First-principles data

According to RPBE ΔSCF on r2SCAN+rVV10 geometries, a surface N atom (bonded to 5 Ti, and to W of the adsorbate; level with the adsorbate-free surface's top heavy atom) beside the adsorbed product of the step WF6 → WF5* + F* on clean TiN(100) (coverage 0.86 per nm²) (remark: its lab check passed, but had no case like this; the program warned about the relaxation's electronic state; the product may have lower forms) has a N 1s BE (vs. E$_F$, one-point calibration to experiment) of 397.84 eV and a N 1s CLS relative to the substrate component of 0.62 eV. According to PBEsol ΔSCF on r2SCAN geometries, an N atom (bonded to 5 Ti at 2.01 to 2.20 Å; 2.9 Å from the defect's centre; 2.5 Å into the electrode from the electrode's outer plane) at interstitial O (2.4 Å into the electrode from the electrode's outer plane) in a stack of monoclinic HfO$_2$(010) sandwiched between TiN(001) electrodes with an excess of 7.5 O atoms/nm² (remark: atoms' shifts narrowly missed their lab check; one small model of the interface; includes a wider rearrangement of the stack) has a Fermi-level-referenced N 1s binding energy (calibrated with one measured line) of 396.62 eV, a shift in the nitrogen 1s binding energy from its average in the interior of the electrode in the structure without the defect of -0.68 eV, a N 1s initial-state shift with respect to the average binding energy in the electrode interior of the defect-free stack of -0.59 eV and a final-state (FS) part of the nitrogen 1s photoemission shift from the average line inside the electrode before the defect is introduced of -0.09 eV. At the PBEsol ΔSCF on HSE06 geometries level, an added N atom (bonded to 1 H at 1.01 Å, 1 Ga at 1.87 Å, 1 Zn at 1.91 Å and 1 Hf at 2.17 Å; 0.6 Å into the amorphous In3GaZn2O8 from the interface) at N on O's site with added H (charge 0; 0.9 Å into the amorphous In3GaZn2O8 from the interface) in a stack of amorphous HfO$_2$ on an amorphous In$_3$GaZn$_2$O$_8$ substrate (remark: atoms' shifts narrowly missed their lab check; one small model of the interface) shows a N 1s BE vs. amorphous In$_3$GaZn$_2$O$_8$ VBM (calibrated to one measured line) of 395.81 eV. At the HSE06 ΔSCF on r2SCAN+rVV10 geometries level, an N atom (in C6H19AlN3; bonded to 2 C and Al) of reacted Al(NMe2)3 (turned into C6H19AlN3 (with H from the slab, on Hf and O)) on amorphous HfO2 with 6.7 OH per nm² (coverage 0.84 per nm²) (remark: its lab check passed, but had no case like this; one small patch, and a learned potential made the glass; other products may be lower) shows a N 1s BE (vs. E$_{vac}$ of the adsorbate-free surface, one-point calibration to experiment) of 403.28 eV. According to PBEsol ΔSCF on r2SCAN+rVV10 geometries, an N atom (in C6H16N2Zr; bonded to 2 C and Zr; one of 2 alike) of the adsorbed product of the step O-H* + O-Zr(NEtMe)3* → (O)2Zr(NEtMe)2* + HNEtMe (earlier: Zr(NEtMe)4 binds at O-H and loses NEtMe as HNEtMe) on non-crystalline SiO$_2$ carrying 4.1 OH per nm² of surface (coverage 0.69 per nm²) (remark: its lab check passed, but had no case like this; one small patch, and a learned potential made the glass; the surface is metastable, as it has a lower form; the product may have lower forms) has a N 1s BE (vs. E$_{vac}$ of the adsorbate-free surface, one-point calibration to experiment) of 403.42 eV. According to LAK ΔSCF on r2SCAN geometries, an N atom (bonded to 6 Ti at 2.11 to 2.27 Å; bonded to the added Ti; in the electrode's outer plane) at Ti on Al's site (2.2 Å into the amorphous Al2O3 from the electrode's outer plane) in a stack of amorphous Al2O3 between TiN(001) electrodes with 5.2 more O per nm² (remark: atoms' shifts narrowly missed their lab check; one small model of the interface; the stack has a lower, rebuilt form) has a Fermi-level-referenced N 1s binding energy (calibrated with one measured line) of 396.61 eV and a shift in the nitrogen 1s binding energy from its average in the interior of the electrode in the structure without the defect of -0.63 eV. At the r2SCAN ΔSCF on r2SCAN+rVV10 geometries level, a surface N atom (bonded to 4 Si; 1.9 Å below the adsorbate-free surface's top heavy atom) beside intact adsorbed aniline on bare (10$\bar{1}$0) β-Si$_3$N$_4$ (coverage 0.76 per nm²) (remark: its lab check passed, but had no case like this; at best metastable, as a reacted form is lower; a bond of the surface opens) shows a N 1s BE (vs. E$_{vac}$ of the adsorbate-free surface, one-point calibration to experiment) of 404.18 eV, a N 1s CLS relative to the substrate component of 0.67 eV, an initial-state contribution to the N 1s core-level shift relative to the substrate peak of 1.12 eV and a ΔBE_final(N 1s) vs. substrate peak of -0.45 eV. At the PBEsol ΔSCF on r2SCAN+rVV10 geometries level, an N atom (in C4H12N2Ti; bonded to 2 C and Ti; one of 2 alike) of the adsorbed product of the step Ti(NMe2)3* → Ti(NMe2)2* + NMe2* (earlier: Ti(NMe2)4 dissociates at its bond to NMe2) on bare Cu(111) (coverage 1.14 per nm²) (remark: its lab check passed, but had no case like this; the product may have lower forms; the hole is probably overscreened in this small cell) shows a N 1s BE (vs. E$_F$, one-point calibration to experiment) of 398.23 eV. At the HSE06 ΔSCF level, an added N atom (bonded to 1 O at 1.47 Å and 3 In at 2.17 to 2.19 Å; 7.0 Å into the amorphous In3GaZn2O8 from the interface) at an O vacancy with added N (charge +1; 7.0 Å into the amorphous In3GaZn2O8 from the interface) in a stack of amorphous Al$_2$O$_3$ on an amorphous In$_3$GaZn$_2$O$_8$ substrate (remark: atoms' shifts narrowly missed their lab check; one small model of the interface; includes a wider rearrangement of the stack) shows a N 1s BE vs. amorphous In$_3$GaZn$_2$O$_8$ VBM (calibrated to one measured line) of 395.78 eV. At the HSE06 ΔSCF on r2SCAN+rVV10 geometries level, an N atom (in C10H24N3W; bonded to 2 C and W) of the adsorbed product of the step O-H* + W(NtBu)2(NMe2)2 → O-W(NtBu)2(NMe2)* + HNMe2 on (0001)-oriented α-Al$_2$O$_3$ with its surface hydroxylated to 15.3 bridging OH per nm² (coverage 0.73 per nm²) (remark: its lab check passed, but had no case like this; the product may have lower forms) shows a N 1s BE (vs. E$_{vac}$ of the adsorbate-free surface, one-point calibration to experiment) of 401.66 eV. At the r2SCAN ΔSCF on r2SCAN+rVV10 geometries level, an N atom (in H3N2; bonded to H and N, and to In of the surface) of the adsorbed product of the step N2H4 → NHNH2* + H* (N2H4 dissociates at a bond to H) on clean InAs(110) (coverage 0.64 per nm²) (remark: its lab check passed, but had no case like this; the product may have lower forms) shows a N 1s BE (vs. E$_{vac}$ of the adsorbate-free surface, one-point calibration to experiment) of 402.51 eV. At the HSE06 ΔSCF on r2SCAN+rVV10 geometries level, a surface N atom (bonded to 3 H and Ga; donating 2 H bonds to N, donating an H bond to O; 0.1 Å below the adsorbate-free surface's top heavy atom) beside reacted acetic acid (split into C2H3O2 (with no bond to the surface) and H (on N)) on GaN(0001) with 75% NH$_2$ and 25% NH$_3$ on the top-layer Ga sites (coverage 0.95 per nm²) (remark: its lab check passed, but had no case like this; the slab has an unscreened polarization field; the slab's own field lowers the top's lines by roughly 0.2 eV against the substrate's; other products may be lower) shows a N 1s BE (vs. E$_{vac}$ of the adsorbate-free surface, one-point calibration to experiment) of 403.47 eV and a N 1s CLS relative to the substrate component of 2.42 eV. According to PBEsol ΔSCF on r2SCAN+rVV10 geometries, an N atom (bonded to C and N, and to Ta of the surface) of intact adsorbed benzotriazole on bare, distorted (100) surface of cubic TaN (coverage 0.65 per nm²) (remark: its lab check passed, but had no case like this; the thin slab distorts; the surface is metastable, as it has a lower form; the slab is probably too thin, so it may be 0.4 eV off) has a N 1s BE (vs. E$_F$, one-point calibration to experiment) of 398.94 eV and a N 1s CLS relative to the substrate component of 0.30 eV. At the r2SCAN ΔSCF on r2SCAN+rVV10 geometries level, an N atom (bonded to 2 H and N, and to Zr of the surface) of intact adsorbed N2H4 on bare monoclinic ZrO2(-111) (coverage 0.75 per nm²) (remark: its lab check passed, but had no case like this) shows a N 1s BE (vs. E$_{vac}$ of the adsorbate-free surface, one-point calibration to experiment) of 406.84 eV. According to r2SCAN ΔSCF on r2SCAN+rVV10 geometries, an N atom (bonded to C and N, and to 2 W of the surface) of intact adsorbed benzotriazole on bare W(110) (coverage 0.88 per nm²) (remark: its lab check passed, but had no case like this) has a N 1s BE (vs. E$_F$, one-point calibration to experiment) of 399.58 eV. At the HSE06 ΔSCF on r2SCAN+rVV10 geometries level, an N atom (bonded to 2 C and Zr, and to Mg of the surface; N-C 1.46 Å, N-Zr 2.17 Å, N-surface Mg 2.29 Å; one of 2 alike) of intact adsorbed Zr(NMe2)4 on clean MgO(100) (coverage 0.71 per nm²) (remark: its lab check passed, but had no case like this) shows a N 1s BE (vs. E$_{vac}$ of the adsorbate-free surface, one-point calibration to experiment) of 402.36 eV. At the RPBE ΔSCF on r2SCAN+rVV10 geometries level, an N atom (in C2H6N; bonded to 2 C, and to 2 Pt of the surface) of the adsorbed product of the step Hf(NMe2)4 → Hf(NMe2)3* + NMe2* on bare Pt(111) (coverage 0.94 per nm²) (remark: its lab check passed, but had no case like this; the program warned about the relaxation's electronic state; the product may have lower forms) shows a N 1s BE (vs. E$_F$, one-point calibration to experiment) of 398.64 eV. According to r2SCAN ΔSCF on r2SCAN+rVV10 geometries, an N atom (bonded to 2 C and Sn, and to Ge of the surface; one of 2 alike) of intact adsorbed Sn(NMe2)4 on clean Ge(100)-p(2×2) surface with asymmetric dimers (coverage 0.78 per nm²) (remark: its lab check passed, but had no case like this; at best metastable, as a reacted form is lower; less sure, as electrons probably drifted into a level that the hole pulls down) has a N 1s BE (vs. E$_{vac}$ of the adsorbate-free surface, one-point calibration to experiment) of 403.95 eV. According to r2SCAN ΔSCF on r2SCAN+rVV10 geometries, an N atom (in C2H5N; bonded to 2 C, and to 2 Ir of the surface) of the adsorbed product of the step NMe2* → MeN=CH2* + H* (earlier: NMe2 is adsorbed alone) on bare Ir(111) (coverage 0.98 per nm²) (remark: its lab check passed, but had no case like this; the product may have lower forms) has a N 1s BE (vs. E$_F$, one-point calibration to experiment) of 398.48 eV. At the PBEsol ΔSCF on r2SCAN+rVV10 geometries level, an N atom (bonded to 2 C and Si, and to Al of the surface) of intact adsorbed SiH3(NMe2) on clean AlN(10$\bar{1}$0) (coverage 1.08 per nm²) (remark: its lab check passed, but had no case like this; at best metastable, as a reacted form is lower) shows a N 1s BE (vs. E$_{vac}$ of the adsorbate-free surface, one-point calibration to experiment) of 404.08 eV and a N 1s CLS relative to the substrate component of 2.72 eV.